Calculations on the Bi2BaO4 (001) surface in C2/m, no. 12 (O termination above BaBi) with r2SCAN+rVV10 yield an O surface-atom displacement along the outward normal, referenced to the slab center of -0.24 Å.
With r2SCAN+rVV10 with HSE06 band edges, we obtain for the Va_{Mg} defect in HgMgSe2 in P3m1, no. 156 (in the growth that favours it most) a formation energy (charge +4, Fermi level at VBM) of 2.03 eV, a formation energy (charge +3, Fermi level at VBM) of 1.50 eV, a formation energy (charge +2, Fermi level at VBM) of 1.05 eV, a formation energy (charge +1, Fermi level at VBM) of 1.72 eV, a formation energy (charge 0, Fermi level at VBM) of 2.13 eV and a formation energy (charge -1, Fermi level at VBM) of 2.21 eV.
Calculations on the SrXe3F18P2 (001) surface in C2/m, no. 12 (F termination above F (out of Xe2F), F2P, F, F, 2 F, 2 Xe (out of Xe2F), 2 F, Sr and 2 F, from the bulk band edges) with r2SCAN+rVV10 yield an ionization potential (IP) of 10.77 eV.
Calculations on the CdCuAgSiSe4 (101) surface in I-4, no. 82 (half a plane of Cd termination above Se, from the bulk band edges) with DFT (r2SCAN) yield an ionization potential (IP) of 5.13 eV.